First-principles data

RPBE on rescaled r²SCAN geometries gives a suspended (001)-oriented film, 2.34 nm in thickness, of TaAs (I4$_{1}$md) (16 atomic planes, different top and bottom terminations (top: Ta), 300 K, current flow in the better-conducting in-plane ⟨100⟩ direction) (remark: not checked against measurements; a lower magnetic state may have been missed; the relaxation wasn't fully converged) a ballistic conductance per width of 7.49 G₀/nm, a ballistic conductance per cross-sectional area of 0.245 ×10¹⁵ S/m², a ratio to the bulk's ballistic conductance per area of 6.06, a ratio to the bulk's conductivity (at the same constant relaxation time) of 4.40 and a share of the ballistic conductance in the majority spin channel of 49 %.
PBEsol + non-self-consistent spin-orbit coupling on rescaled r²SCAN geometries gives a free-standing 0.72 nm thick (0001) film of TaN (P-6m2) (5 atomic layers, both faces Ta-terminated, with 6.7 H atoms/nm² adsorbed in an ordered layer on the top face, 300 K, current along [11-20]) (remark: not checked against measurements; functionals differ widely on its moments) a ballistic conductance per width of 4.40 G₀/nm, a ballistic conductance per cross-sectional area of 0.474 ×10¹⁵ S/m², a ratio to the bulk's ballistic conductance per area of 25.0, a ratio to the bulk's conductivity (at the same constant relaxation time) of 23.7 and a ratio to the clean film's ballistic conductance (along the same crystal direction) of 0.539.
DFT-r2SCAN predicts that a free-standing 0.8 nm thick (110) film of TiSi2 (Cmcm) (14 atomic layers, both faces Si-terminated and cut 0.40 Å above the next Si layer, 300 K, current along [1-10]) (remark: not checked against measurements) has a ballistic conductance per width of 4.25 G₀/nm, a ballistic conductance per cross-sectional area of 0.413 ×10¹⁵ S/m², a ratio to the bulk's ballistic conductance per area of 1.74 and a ratio to the bulk's conductivity (at the same constant relaxation time) of 1.30.
PBEsol on rescaled r²SCAN geometries gives a free-standing 1.7 nm thick (100) film of AuAl2 (Fm-3m) (11 atomic layers, both faces Al-terminated, 300 K, current along [011]) (remark: not checked against measurements) a ballistic conductance per width (Fermi level shifted by -0.2 eV) of 17.1 G₀/nm, a ballistic conductance per width (Fermi level shifted by -0.1 eV) of 17.0 G₀/nm, a ballistic conductance per width (Fermi level shifted by +0.1 eV) of 14.6 G₀/nm and a ballistic conductance per width (Fermi level shifted by +0.2 eV) of 14.2 G₀/nm.
DFT-r2SCAN predicts that a free-standing 0.68 nm thick (11-20) film of Ru (P63/mmc) (5 atomic layers, with 5 F atoms/nm² adsorbed in an ordered layer on the top face, 300 K, current along [0001]) (remark: not checked against measurements; magnetic here, unlike the bulk, perhaps spuriously; functionals differ widely on its moments) has a ballistic conductance per width of 7.36 G₀/nm, a ballistic conductance per cross-sectional area of 0.843 ×10¹⁵ S/m², a ratio to the bulk's ballistic conductance per area of 0.501, a ratio to the bulk's conductivity (at the same constant relaxation time) of 0.209, a share of the ballistic conductance in the majority spin channel of 49 % and a ratio to the clean film's ballistic conductance (along the same crystal direction) of 0.759.
RPBE on rescaled r²SCAN geometries predicts that a free-standing 0.71 nm thick (0001) film of WC (P-6m2) (5 atomic layers, both faces W-terminated, with 6.8 Cl atoms/nm² adsorbed in an ordered layer on the top face, 300 K, current along [11-20]) (remark: not checked against measurements; the adsorbed atoms are so close that they probably repel and overlap) has a ballistic conductance per width (Fermi level shifted by -0.2 eV) of 4.37 G₀/nm, a ballistic conductance per width (Fermi level shifted by -0.1 eV) of 4.57 G₀/nm, a ballistic conductance per width (Fermi level shifted by +0.1 eV) of 4.84 G₀/nm and a ballistic conductance per width (Fermi level shifted by +0.2 eV) of 4.64 G₀/nm.
DFT-r2SCAN predicts that a suspended (001)-oriented film, 3.21 nm in thickness, of Al$_{3}$Ti (I4/mmm) (D0_22, 15-layer slab with Al termination on both sides, T = 300 K, transport along [010]) (remark: not checked against measurements) has a ballistic conductance per width of 16.2 G₀/nm, a ballistic conductance per cross-sectional area of 0.390 ×10¹⁵ S/m², a ratio to the bulk's ballistic conductance per area of 0.708 and a ratio to the bulk's conductivity (at the same constant relaxation time) of 0.600.
PBEsol on rescaled r²SCAN geometries gives a suspended (100)-oriented film, 0.43 nm in thickness, of W$_{2}$N (I4$_{1}$/amd) (at 300 K, for charge transport in the [001] direction in a slab of 2 atomic planes) (remark: not checked against measurements) a ballistic conductance per width of 5.60 G₀/nm, a ballistic conductance per cross-sectional area of 1.01 ×10¹⁵ S/m², a ratio to the bulk's ballistic conductance per area of 1.36 and a ratio to the bulk's conductivity (at the same constant relaxation time) of 1.15.
DFT-r2SCAN gives a suspended (100)-oriented film, 0.18 nm in thickness, of Mo$_{3}$Si (Pm$\bar{3}$n) (1-layer slab, Mo/Si termination on both surfaces, 300 K, transport along the higher-conductance in-plane ⟨100⟩ direction) (remark: not checked against measurements; partly reconstructed from the ideal cut; magnetic here, unlike the bulk, perhaps spuriously; functionals differ widely on its moments; gapped, so only thermal carriers conduct and the value is very unsure) a ballistic conductance per width of 0.0854 G₀/nm, a ballistic conductance per cross-sectional area of 0.0361 ×10¹⁵ S/m², a ratio to the bulk's ballistic conductance per area of 0.0437, a ratio to the bulk's conductivity (at the same constant relaxation time) of 0.0356 and a share of the ballistic conductance in the better-conducting spin channel of 53 %.
PBEsol + non-self-consistent spin-orbit coupling on rescaled r²SCAN geometries predicts that a suspended (110)-oriented film, 2.33 nm in thickness, of OsAl (Pm$\bar{3}$m) (at 300 K, for charge transport in the [1$\bar{1}$0] direction in a slab of 11 atomic planes) (remark: not checked against measurements) has a ballistic conductance per width (Fermi level shifted by -0.2 eV) of 26.3 G₀/nm, a ballistic conductance per width (Fermi level shifted by -0.1 eV) of 25.4 G₀/nm, a ballistic conductance per width (Fermi level shifted by +0.1 eV) of 24.1 G₀/nm and a ballistic conductance per width (Fermi level shifted by +0.2 eV) of 23.1 G₀/nm.
DFT-r2SCAN predicts that a suspended (0001)-oriented film, 0.45 nm in thickness, of Re (P6$_{3}$/mmc) (at 300 K, for charge transport in the [1$\bar{1}$00] direction in a slab of 2 atomic planes) (remark: not checked against measurements) has a ballistic conductance per width (Fermi level shifted by -0.2 eV) of 7.13 G₀/nm, a ballistic conductance per width (Fermi level shifted by -0.1 eV) of 7.04 G₀/nm, a ballistic conductance per width (Fermi level shifted by +0.1 eV) of 8.77 G₀/nm and a ballistic conductance per width (Fermi level shifted by +0.2 eV) of 7.96 G₀/nm.
DFT-r2SCAN gives a free-standing 0.68 nm thick (112) film of NbAs (I41md) (6 atomic layers, unlike faces with the top one Nb-terminated, with 3.2 O atoms/nm² adsorbed in an ordered layer on the top face, 300 K, current along [11-1]) (remark: not checked against measurements; magnetic here, unlike the bulk, perhaps spuriously; functionals differ widely on its moments; very sensitive to the Fermi level) a ballistic conductance per width of 0.327 G₀/nm, a ballistic conductance per cross-sectional area of 0.0373 ×10¹⁵ S/m², a ratio to the bulk's ballistic conductance per area of 1.26, a ratio to the bulk's conductivity (at the same constant relaxation time) of 0.783 and a share of the ballistic conductance in the majority spin channel of 79 %.
RPBE on rescaled r²SCAN geometries gives a free-standing 1.96 nm thick (111) film of Al2Sc (Fd-3m) (17 atomic layers, both faces Al-terminated and cut 1.64 Å above the next Sc layer, 300 K, current along [1-21]) (remark: not checked against measurements) a ballistic conductance per width (Fermi level shifted by -0.2 eV) of 13.6 G₀/nm, a ballistic conductance per width (Fermi level shifted by -0.1 eV) of 12.2 G₀/nm, a ballistic conductance per width (Fermi level shifted by +0.1 eV) of 9.06 G₀/nm and a ballistic conductance per width (Fermi level shifted by +0.2 eV) of 8.55 G₀/nm.
PBEsol + non-self-consistent spin-orbit coupling on rescaled r²SCAN geometries gives a suspended (110)-oriented film, 2.96 nm in thickness, of Rh (Fm$\bar{3}$m) (at 300 K, for charge transport in the [1$\bar{1}$0] direction in a slab of 22 atomic planes) (remark: not checked against measurements; functionals differ widely on its moments) a ballistic conductance per width (Fermi level shifted by -0.2 eV) of 61.0 G₀/nm, a ballistic conductance per width (Fermi level shifted by -0.1 eV) of 61.3 G₀/nm, a ballistic conductance per width (Fermi level shifted by +0.1 eV) of 62.9 G₀/nm and a ballistic conductance per width (Fermi level shifted by +0.2 eV) of 65.7 G₀/nm.
DFT-r2SCAN predicts that a suspended (01$\bar{1}$2)-oriented film, 0.63 nm in thickness, of Pt$_{2}$Al$_{3}$ (P$\bar{3}$m1) (at 300 K, for charge transport in the [01$\bar{1}$$\bar{1}$] direction in a slab of 9 atomic planes) (remark: not checked against measurements) has a ballistic conductance per width (Fermi level shifted by -0.2 eV) of 3.91 G₀/nm, a ballistic conductance per width (Fermi level shifted by -0.1 eV) of 3.71 G₀/nm, a ballistic conductance per width (Fermi level shifted by +0.1 eV) of 2.75 G₀/nm and a ballistic conductance per width (Fermi level shifted by +0.2 eV) of 2.20 G₀/nm.
RPBE on rescaled r²SCAN geometries predicts that a suspended (100)-oriented film, 1.22 nm in thickness, of PtAl (P2$_{1}$3) (10 atomic planes, top and bottom Al/Pt-terminated and truncated 0.92 Å above the next Al/Pt plane, ordered O adatoms on the top face at a coverage of 4.2 nm⁻², 300 K, in-plane transport along the better-conducting <100> axis) (remark: not checked against measurements) has a ballistic conductance per width (Fermi level shifted by -0.2 eV) of 5.07 G₀/nm, a ballistic conductance per width (Fermi level shifted by -0.1 eV) of 5.09 G₀/nm, a ballistic conductance per width (Fermi level shifted by +0.1 eV) of 3.36 G₀/nm and a ballistic conductance per width (Fermi level shifted by +0.2 eV) of 3.89 G₀/nm.